[HSE06] beta-Si3N4 (space group P63/m), C on N's site next to interstitial H, on the N site with 3 Si neighbours at a mean 1.74 Å, net spin 1 μB at charge -1 and 0 μB at charge -2, in a metastable form at charge -1 (remark: one charge is never the lowest (negative U); the pair isn't bound at some charges): (-/2-) level relative to the valence band maximum = 3.27 eV, (-/2-) level's depth below the conduction band minimum = 2.49 eV
[r²SCAN+rVV10] O on Te's site beside O on Te's site across the layer in free-standing monolayer 2H-MoTe2 (remark: such values missed their lab check): (0/-) level relative to the valence band maximum = 1.25 eV, (0/-) level's depth below the conduction band minimum = -0.07 eV, CTL (0/-1) w.r.t. vacuum = -3.83 eV
[HISS] ordered Hf₀.₅Zr₀.₅O₂ (space group Pc, No. 7), rhodium on the hafnium site (RhHf), net spin 0 μB at charge -1 and 1 μB at charge -2 (remark: this method missed its lab check): (-/2-) level relative to the valence band maximum = 4.05 eV, (-/2-) level's depth below the conduction band minimum = 2.45 eV
[HSE06] 4H-carborundum, nitrogen–nitrogen complex (NC–NC), in its lowest form at each charge (remark: the pair may not be bound; its two charges lie on unlike sites or axes; one charge is only metastable; not checked against measurements): (+/0) level relative to the valence band maximum = 2.76 eV, pressure coefficient of ε(+1/0) − E_V = 24 meV/GPa, pressure dependence of the (+1/0) level depth below E_C, d(E_C − E_T)/dP = -22 meV/GPa
[HSE06] monoclinic zirconium(IV) oxide, selenium on the oxygen site (SeO), on the O site with 3 Zr neighbours at a mean 2.09 Å, net spin 1 μB at charge +3 and 0 μB at charge +2 (remark: it has rearranged away from the named sites; one charge is never the lowest (negative U)): (3+/2+) level relative to the valence band maximum = 1.38 eV, (3+/2+) level's depth below the conduction band minimum = 3.91 eV
[r2SCAN] α-aluminum(III) oxide (space group R3̄c, No. 167), magnesium–nitrogen complex (MgAl–NO), in its lowest form at each charge (remark: not checked against measurements): (0/-) level relative to the valence band maximum = 1.21 eV, pressure coefficient of ε(0/-1) − E_V = -1 meV/GPa, pressure dependence of the (0/-1) level depth below E_C, d(E_C − E_T)/dP = 50 meV/GPa
[DD-r²SCAN] low quartz (silicon(IV) oxide), boron–lithium complex (B_{Si}–Liᵢ), in its lowest form at each charge (remark: not checked against measurements): (+/0) level relative to the valence band maximum = 2.54 eV, pressure coefficient of ε(+1/0) − E_V = -60 meV/GPa, pressure dependence of the (+1/0) level depth below E_C, d(E_C − E_T)/dP = 189 meV/GPa
[r2SCAN] elemental silicon-I, gold–tin complex (AuSi–SnSi), net spin 1 μB at charge 0 and 0 μB at charge -1 (remark: this method missed its lab check): (0/-) level relative to the valence band maximum = 0.58 eV, (0/-) level's depth below the conduction band minimum = 0.19 eV
[HSE06] B-Nb2O5 (space group C2/c), Sr on Nb's site (remark: a charge may not be stable; the host's gap is unsure): (+/0) level relative to the valence band maximum = 1.59 eV, (+/0) level's depth below the conduction band minimum = 2.49 eV, (0/-) level relative to the valence band maximum = 1.71 eV, (0/-) level's depth below the conduction band minimum = 2.37 eV
[r²SCAN with HSE06 band edges] ordered In₀.₂₅Al₀.₇₅P (space group P4̄3m, No. 215), niobium on the aluminum site (NbAl), an ordered alloy (remark: less sure for a partly filled d or f shell; a charge may not be stable; the host's gap may be too narrow): (0/-) level relative to the valence band maximum = 2.38 eV, (0/-) level's depth below the conduction band minimum = 0.02 eV
[DD-RSH-CAM] zinc-blende Ge₀.₅Si₀.₅, scandium on the silicon site (ScSi) (remark: not converged with the cell's size; less sure for a partly filled d or f shell; a lower state may be missing; a charge may not be stable; this method missed its lab check): (+/0) level relative to the valence band maximum = 0.02 eV, (+/0) level's depth below the conduction band minimum = 0.99 eV
[HSE06] magnesium aluminium oxide spinel, potassium on the aluminum site (KAl) (remark: the host's gap may be too narrow): (+/0) level relative to the valence band maximum = 0.79 eV, (+/0) level's depth below the conduction band minimum = 6.39 eV, (0/-) level relative to the valence band maximum = 1.60 eV, (0/-) level's depth below the conduction band minimum = 5.59 eV, (-/2-) level relative to the valence band maximum = 1.85 eV, (-/2-) level's depth below the conduction band minimum = 5.33 eV
[HSE06] monoclinic hafnium(IV) oxide, indium–hydrogen complex (In_{Hf}–Hᵢ), net spin 0 μB at charge 0 and 1 μB at charge -1 (remark: one charge is never the lowest (negative U)): (0/-) level relative to the valence band maximum = 5.61 eV, (0/-) level's depth below the conduction band minimum = 0.11 eV
[DD-r²SCAN] zinc-blende ZnS (space group F-43m), Ag on Zn's site next to Na on Zn's site, in its lowest form at each charge (remark: the pair may not be bound; not checked against measurements): (-/2-) level relative to the valence band maximum = 1.50 eV, pressure coefficient of ε(-1/-2) − E_V = 8 meV/GPa, pressure dependence of the (-1/-2) level depth below E_C, d(E_C − E_T)/dP = 54 meV/GPa
[DD-r²SCAN] monoclinic gallium sesquioxide, calcium–iron complex (CaGa–FeGa), in its lowest form at each charge (remark: not checked against measurements): (+/0) level relative to the valence band maximum = 0.94 eV, pressure coefficient of ε(+1/0) − E_V = 16 meV/GPa, pressure dependence of the (+1/0) level depth below E_C, d(E_C − E_T)/dP = 28 meV/GPa
[rev-vdW-DF2] an adatom of Au on free-standing monolayer WSe2 (2H) under 4% biaxial tension (remark: its spin or shape changed in this method; such values missed their lab check): (+/0) level relative to the valence band maximum = 0.02 eV, (+/0) level's depth below the conduction band minimum = 1.07 eV, CTL (+1/0) w.r.t. vacuum = -5.40 eV, (0/-) level relative to the valence band maximum = 1.16 eV, (0/-) level's depth below the conduction band minimum = -0.07 eV, CTL (0/-1) w.r.t. vacuum = -4.26 eV
[HSE06] Ga3AlP4 (space group P-43m), Pt on Ga's site, an ordered alloy (remark: spin-orbit coupling matters here, and is left out; less sure for a partly filled d or f shell): (+/0) level relative to the valence band maximum = 0.53 eV, (+/0) level's depth below the conduction band minimum = 1.76 eV, (0/-) level relative to the valence band maximum = 1.14 eV, (0/-) level's depth below the conduction band minimum = 1.15 eV, (-/2-) level relative to the valence band maximum = 1.50 eV, (-/2-) level's depth below the conduction band minimum = 0.79 eV
[HSE06] Al4Sb3As (space group P-43m), interstitial O, an ordered alloy (remark: a lower state may be missing; spin-orbit coupling matters here, and is left out; this method missed its lab check): (0/2-) level relative to the valence band maximum = 0.56 eV, (0/2-) level's depth below the conduction band minimum = 0.87 eV
[HSE06] diamond (carbon), aluminum–aluminum complex (AlC–AlC), in its lowest form at each charge (remark: the pair may not be bound): (0/-) level relative to the valence band maximum = 4.04 eV, pressure coefficient of ε(0/-1) − E_V = 10 meV/GPa, pressure dependence of the (0/-1) level depth below E_C, d(E_C − E_T)/dP = -4 meV/GPa
[HISS] 2H-moly disulfide, carbon on the sulfur site (CS), net spin 0 μB at charge 0 and 1 μB at charge -1 (remark: this method missed its lab check): (0/-) level relative to the valence band maximum = 0.60 eV, (0/-) level's depth below the conduction band minimum = 0.73 eV
[r2SCAN] zinc-blende GaP (space group F-43m), Au on Ga's site, in its lowest form at each charge (remark: not checked against measurements): (-/2-) level relative to the valence band maximum = 0.83 eV, pressure coefficient of ε(-1/-2) − E_V = 5 meV/GPa, pressure dependence of the (-1/-2) level depth below E_C, d(E_C − E_T)/dP = -24 meV/GPa
[HSE06] Sb-for-S substitution in a freestanding 1T-phase PtS₂ monolayer (remark: such values missed their lab check): (+/0) level relative to the valence band maximum = 0.34 eV, (+/0) level's depth below the conduction band minimum = 2.35 eV, CTL (+1/0) w.r.t. vacuum = -6.67 eV, (0/-) level relative to the valence band maximum = 1.21 eV, (0/-) level's depth below the conduction band minimum = 1.47 eV, CTL (0/-1) w.r.t. vacuum = -5.80 eV
[DD-r²SCAN] MgO (space group Fm-3m), Ni on Mg's site, net spin 2 μB at charge 0 and 1 μB at charge -1: (0/-) level relative to the valence band maximum = 7.13 eV, (0/-) level's depth below the conduction band minimum = 1.49 eV
[r2SCAN] zincite (zinc monoxide), silver–aluminum complex (AgZn–AlZn), in its lowest form at each charge (remark: not checked against measurements): (+/0) level relative to the valence band maximum = 0.13 eV, pressure coefficient of ε(+1/0) − E_V = -5 meV/GPa, pressure dependence of the (+1/0) level depth below E_C, d(E_C − E_T)/dP = 15 meV/GPa
[G0W0 from r²SCAN + r²SCAN relaxation energies] rutile GeO2 (space group P42/mnm), interstitial Au (remark: a lower state may be missing; spin-orbit coupling matters here, and is left out; less sure for a partly filled d or f shell; a charge may not be stable; an unsure finite-size correction; the host's gap may be too narrow; not converged with the cell's size; not checked against measurements): (5+/4+) level relative to the valence band maximum = 0.12 eV
[HSE06] wurtzite gallium mononitride (space group P6₃mc, No. 186), scandium–hydrogen complex (Sc_{Ga}–Hᵢ), in its lowest form at each charge (remark: not checked against measurements): (+/-) level relative to the valence band maximum = 2.76 eV, pressure coefficient of ε(+1/-1) − E_V = 1 meV/GPa, pressure dependence of the (+1/-1) level depth below E_C, d(E_C − E_T)/dP = 37 meV/GPa
[HISS] indium gallium zinc oxide (space group P2/m, No. 10), silicon–vacancy complex (SiGa–VGa), with its cations ordered, net spin 1 μB at charge -1 and 0 μB at charge -2, in a metastable form at charge -1 (remark: one charge is never the lowest (negative U); this method missed its lab check): (-/2-) level relative to the valence band maximum = 1.91 eV, (-/2-) level's depth below the conduction band minimum = 2.14 eV
[DD-RSH-CAM] orthorhombic Sb2Se3 (space group Pnma), interstitial Si (remark: a lower state may be missing; this method missed its lab check): (4+/2+) level relative to the valence band maximum = 0.42 eV, (4+/2+) level's depth below the conduction band minimum = 0.95 eV, (2+/0) level relative to the valence band maximum = 1.35 eV, (2+/0) level's depth below the conduction band minimum = 0.03 eV
[HSE06] silicon carbodiimide nitride (space group Aea2, No. 41), cadmium on the silicon site (CdSi) (remark: the carriers may be the host's own; a charge may not be stable; the host's gap may be too narrow): (2-/4-) level relative to the valence band maximum = 5.11 eV, (2-/4-) level's depth below the conduction band minimum = 0.68 eV
[DD-r²SCAN] fluorite calcium difluoride, hydrogen interstitial (Hᵢ), net spin 1 μB at charge 0 and 0 μB at charge -1 (remark: one charge is never the lowest (negative U)): (0/-) level relative to the valence band maximum = 8.08 eV, (0/-) level's depth below the conduction band minimum = 4.68 eV
[HSE06] GaAl7N8 (space group Cm), vanadium (V, which isn't a vacancy) on Al's site, an ordered alloy, on the 4b site with 4 N neighbours at a mean 1.89 Å (remark: less sure for a partly filled d or f shell; the host's gap may be too narrow; this method missed its lab check): (2+/+) level relative to the valence band maximum = 1.27 eV, (2+/+) level's depth below the conduction band minimum = 3.96 eV, (+/0) level relative to the valence band maximum = 2.26 eV, (+/0) level's depth below the conduction band minimum = 2.97 eV, (0/-) level relative to the valence band maximum = 4.62 eV, (0/-) level's depth below the conduction band minimum = 0.61 eV
[r²SCAN with HSE06 band edges + a hydrogenic model with r²SCAN's band mass] MgZnO2 (space group Pmc21), interstitial Ag, an ordered alloy (remark: a lower state may be missing; less sure for a partly filled d or f shell; the host's gap may be too narrow): (+/0) level relative to the valence band maximum = 3.78 eV, (+/0) level's depth below the conduction band minimum = 0.08 eV